Computed values

crystal; case; method; remark; result; experimental value
largely disordered AlIr on top of amorphous HfO₂, with 7 O/nm² at the interface; -; r²SCAN; a learned potential made the glass; work function of the separated electrode 5.546 eV; -
Nb3Au2 on GaN(10-10); -; r²SCAN with HSE06 band edges; this method failed its lab check; "electron barrier height 0.48 eV; hole barrier height 2.67 eV"; -
TiO₂(112) [I4₁/amd]/SrTiO₃(100) [Pm3̄m] junction; -; r²SCAN+rVV10 with dielectric-dependent hybrid r²SCAN band edges; this method missed its lab check; "valence band offset ΔEv (positive if lower in the substrate) -0.28 eV; conduction band offset ΔEc (positive if lower in the substrate) -0.13 eV"; the interface of SrTiO3 with TiO2 (anatase): valence band offset 0.2 eV (TiO2's edge is the higher)
AlGaAs₂(001) [P4̄m2] [zincblende (100)] on a TiO₂(100) [P4₂/mnm] substrate; -; r²SCAN+rVV10; -; "interfacial work of separation 0.39 J m-2; closest atomic contact across the interface 1.96 Å; interfacial dipole shift -0.27 eV"; -
BaTiO₃(010) [Amm2] on a Bi₂O₂Se(103) [I4/mmm] substrate; -; r²SCAN+rVV10; -; "interfacial work of separation 1.18 J m-2; closest atomic contact across the interface 1.85 Å; interfacial dipole shift -0.15 eV"; -
ZrS(001) [P4/nmm] on an AuSn(0001) [P6₃/mmc] substrate; -; r²SCAN+rVV10; -; closest atomic contact across the interface 2.79 Å; -
Au(111) [Fm3̄m] on a Bi₂Ti₄O₁₁(201) [C2/c] substrate; -; r²SCAN+rVV10; -; "closest atomic contact across the interface 2.26 Å; interfacial dipole shift 0.23 eV"; -
Hf₂N₂S(0001) [P3̄m1]/Bi₂Se₃(0001) [R3̄m] junction; -; r²SCAN+rVV10 with HSE06 band edges; -; valence band offset ΔEv (positive if lower in the substrate) -0.15 eV; -
PbFI on TiNBr; -; r²SCAN+rVV10 with HSE06 band edges; -; conduction band offset ΔEc (positive if lower in the bottom layer) 1.200 eV; -
amorphous Ge₀.₉Al₀.₁O₁.₉₅–GaN interface; -; r²SCAN with hybrid band edges; "a learned potential made the glass; this method failed a lab check: barrier for electrons"; electron injection barrier 1.208 eV; -
CdTe(110) [F4̄3m]/Y₂S₃(101̄) [P2₁/m] junction; -; r²SCAN+rVV10 with HSE06 band edges; -; "valence band offset ΔEv (positive if lower in the substrate) 0.47 eV; conduction band offset ΔEc (positive if lower in the substrate) -0.58 eV"; -
TaRu contact on ZnO(101̄0); -; r²SCAN; -; interfacial energy per unit area (γ_int) -0.05 J m-2; -
amorphous Ta0.6Si0.4O2.3 on GaN; -; r²SCAN; a learned potential made the glass; "density ρ of the insulating film 5.042 g/cm3; electronic dielectric constant of the gate insulator 3.119"; -
amorphous Al₀.₆Hf₀.₄O₁.₇–GaP interface; -; r²SCAN with hybrid band edges; "a learned potential made the glass; this method failed its lab check"; "electron injection barrier 1.929 eV; hole injection barrier 2.645 eV"; -
LaLuO₃(100) [Pnma] on a Ca₃WO₆(101̄) [P2₁/c] substrate; -; r²SCAN+rVV10; -; "interfacial work of separation 2.41 J m-2; closest atomic contact across the interface 1.99 Å; interfacial dipole shift -0.09 eV"; -
Ca(111)/diamond-type C(111) stack; -; r²SCAN+rVV10; this method failed its lab check; "interfacial work of separation 1.64 J m-2; metal–substrate work of adhesion Wa (not exceeding 2σ_metal) 1.12 J m-2; Young–Dupré contact angle 0 degrees"; -
V(110)/Ti₂N(110) stack; -; r²SCAN+rVV10; -; "interfacial work of separation 4.15 J m-2; metal–substrate work of adhesion Wa (not exceeding 2σ_metal) 4.15 J m-2; Young–Dupré contact angle 65 degrees; equilibrium interface separation deq 1.21 Å"; -
amorphous Ti₀.₆La₀.₄O₁.₁N₀.₄₇–GaN interface; -; dielectric-dependent PBE0; a learned potential made the glass; theoretical electronic band gap of the insulating layer 3.725 eV; -
Hf(0001)/ThO₂(111) stack; -; r²SCAN+rVV10; -; equilibrium interface separation deq 1.37 Å; -
I41/amd Zr9S2(001) on P213 RuSi(100); -; r²SCAN+rVV10; -; "closest atomic contact across the interface 2.53 Å; interfacial dipole shift -1.03 eV"; -
GeSe monolayer in contact with Ta₂Se; -; r²SCAN+rVV10; -; "unrelaxed work of adhesion 0.370 J m-2; interfacial separation d_int 3.263 Å; contact work function 3.780 eV; sheet-induced vacuum level shift 0.176 eV"; -
PbAs₂Te₄ bilayer; -; r²SCAN+rVV10; this method failed a lab check: work of separation; work of adhesion 0.34 J m-2; -
P6/mmm YSi2(10-11) on I-4 BPO4(100); -; r²SCAN+rVV10; -; "closest atomic contact across the interface 2.65 Å; interfacial dipole shift 0.53 eV"; -
Pd(001)/BaWO₄(101) stack; -; r²SCAN+rVV10 with HSE06 band edges; -; electron barrier height 3.16 eV; -
monolayer phosphorene on Td-WTe2; -; r²SCAN+rVV10; -; "unrelaxed work of adhesion 0.297 J m-2; interfacial separation d_int 3.419 Å; contact work function 4.683 eV; sheet-induced vacuum level shift 0.144 eV"; -
RuAl(110)/SnO(001) stack; -; r²SCAN+rVV10; -; equilibrium interface separation deq 2.39 Å; -
Pm-3n Mo3Si(100) on I4/mmm Ca4Bi2O(001); -; r²SCAN+rVV10; -; "closest atomic contact across the interface 2.81 Å; interfacial dipole shift 0.06 eV"; -
MgSc₂S₄(100) [Fd3̄m] on a Cu₂CdSnS₄(001) [I4̄2m] substrate; -; r²SCAN+rVV10; -; "interfacial work of separation 0.65 J m-2; closest atomic contact across the interface 2.26 Å; interfacial dipole shift 0.48 eV"; -
GaAs/Ge(110) interface containing Cl interstitials; 1.46·10¹⁴ at./cm²; r²SCAN; -; energy of segregation from the germanium interior to the interface -0.39 eV; -
NaTaO₃–KₓNa₁₋ₓNbO₃ (x = 0.5) heterointerface grown on K₀.₅Na₀.₅NbO₃(001); -; a dielectric-dependent hybrid+SOC; this method failed a lab check: barrier for electrons; conduction band offset ΔEc (positive if lower in the first layer) -0.937 eV; -
Ti₅Sn₃ contact on Si(110); -; r²SCAN; -; interfacial energy per unit area (γ_int) -0.21 J m-2; -
CdGeAs₂(110) [I4̄2d]/CuInSe₂(110) [I4̄2d] junction; -; r²SCAN+rVV10 with dielectric-dependent hybrid r²SCAN band edges; not checked against measurements; "valence band offset ΔEv (positive if lower in the substrate) 0.29 eV; conduction band offset ΔEc (positive if lower in the substrate) -0.03 eV"; -